r2SCAN+SOC run on YNpH₄ (#123) finished: magnetization M = 0.64 μB/atom
r²SCAN run on ordered CoNiGe₀.₅Si₁.₅ (#42), (110)-oriented surface, t_film = 11.0 Å finished: magnetization M = 0.14 μB/atom
GGA-PBEsol run on Ti₂Cu₃Al (#194) finished: magnetization M = 0.44 μB/atom
HSE run on CoNi5 (P4/mmm), (110) surface, 5.2 Å film (remark: doubtful: the run may have ended in a false, metastable or unconverged electronic or spin state) finished: magnetization M = 1.09 μB/atom
r²SCAN run on Sc₄CoCu₃ (#123), (110)-oriented surface, t_film = 8.9 Å finished: magnetization M = 0.08 μB/atom
r2SCAN+rVV10 run on CoCu (#166) finished: magnetization M = 0.88 μB/atom
SCAN+rVV10 run on inverse Heusler Mn₂CoSb, (110)-oriented surface, t_film = 8.3 Å finished: magnetization M = 2.20 μB/atom
r2SCAN+rVV10 run on MoVSe₂Te₂ (#6) finished: magnetization M = 0.14 μB/atom
r2SCAN+rVV10 run on PdNiF₆ (#148) finished: magnetization M = 0.25 μB/atom; vs experimental value: saturation moment per atom 0.177 μB (LiSbF6 type, 4.2 K, magnetization vs 1/H)
r²SCAN run on MnFeAl (#129), (100)-oriented surface, t_film = 4.2 Å finished: magnetization M = 2.22 μB/atom
r²SCAN run on Rb3NiO2 (P42/mnm), (100) surface, 12.5 Å film finished: magnetization M = 0.21 μB/atom
r2SCAN+rVV10 run on Co₃Zn (#187), (112̄0)-oriented surface, t_film = 3.8 Å finished: magnetization M = 1.42 μB/atom
r2SCAN+rVV10 run on Fe13Co3 (P4/mmm) finished: magnetization M = 2.48 μB/atom
r²SCAN run on Cr₂Rh₃Zn (#123), (110)-oriented surface, t_film = 8.5 Å finished: magnetization M = 1.03 μB/atom
GGA-PBEsol run on CuZn₂P₂O₈ (#2), (001)-oriented surface, t_film = 6.1 Å finished: magnetization M = 0.08 μB/atom
r²SCAN run on ordered NbMnRuAl₀.₅Ga₀.₅ (#115) finished: magnetization M = 0.25 μB/atom
DFT-LDA run on UPb2 (Cmmm), (100) surface, 9.0 Å film finished: magnetization M = 0.24 μB/atom
DFT-LDA run on MgSc₂Co (#123), (110)-oriented surface, t_film = 8.8 Å finished: magnetization M = 0.00 μB/atom
optPBE-vdW run on CaCo₂Sb₂ (#139), (100)-oriented surface, t_film = 8.5 Å finished: magnetization M = 0.45 μB/atom
HSE run on CuBiO₃, film, in (100) orientation,, around 10 Å in thickness, indices relative to the ordered structure's axes, outermost Bi exchanged for P finished: magnetization M = 0.13 μB/atom
HSE run on Sr2CoCuP2 (P-6m2) (remark: doubtful: the run may have ended in a false, metastable or unconverged electronic or spin state) finished: magnetization M = 0.31 μB/atom
r²SCAN run on NpNi2Ge2 (I4/mmm), (100) surface, 4.0 Å film (remark: not the ground state) finished: magnetization M = 0.85 μB/atom
HSE run on BaNbRhO₆ (#149), (112̄0)-oriented surface, t_film = 7.9 Å finished: magnetization M = 0.07 μB/atom
HSEsol run on FeIrCo₄ (#47), (110)-oriented surface, t_film = 8.2 Å (remark: not the ground state) finished: magnetization M = 1.97 μB/atom
PBEsol+SOC run on RuIr2Co2, (0001) film, about 10 Å thick (on the ordered crystal's own axes) finished: magnetization M = 0.52 μB/atom
HISS run on Li₂EuGeS₄ (#121), (100)-oriented surface, t_film = 6.5 Å finished: magnetization M = 0.88 μB/atom
GGA-PBEsol run on MnPt7Si2 (I4/mmm), (100) surface, 5.9 Å film (remark: not the ground state) finished: magnetization M = 0.44 μB/atom
r²SCAN run on Fe₂Mo (#194), (101̄0)-oriented surface, t_film = 12.0 Å (remark: doubtful) finished: magnetization M = 1.77 μB/atom
optPBE-vdW run on Ca₂MnBr₆ (#12) finished: magnetization M = 0.56 μB/atom
N12 run on VNi (#51) finished: magnetization M = 0.00 μB/atom
GGA-PBEsol run on ZrFeRhGa (#216), (110)-oriented surface, t_film = 6.5 Å (remark: doubtful) finished: magnetization M = 0.22 μB/atom
GGA-PBEsol run on UAsS (P4/nmm), (100) surface, 3.8 Å film finished: magnetization M = 0.33 μB/atom